First-principles data

Task: estimate the PBEsol result for randomly placed Ru atoms on Al sites in Ru2Al3 [I4/mmm] (3.0 per 100 lattice sites, or 5% of the Al sites).
Answer: typical Ru–Ru nearest-neighbor distance 2.99 Å, typical distance d(Ru–Al) to the closest Al atom 2.51 Å and typical Al–Al nearest-neighbor distance 2.70 Å